Calculated properties

Task: estimate the r²SCAN result for a silicon dangling bond backed by two Si and one O near the interface of SiO2 on Si0.75Ge0.25(001) biaxially strained to Si (0.7 Å into the Si0.75Ge0.25 from interface 2, total charge +1, reaction: Si-F → bare Si + F in a nearby bond) (remark: one path at one site in one model; more than one step, with one saddle converged; not checked against measurements).
Answer: energy of the transition state relative to the neutral passivated site alone and a hole at the valence edge of Si0.75Ge0.25 3.13 eV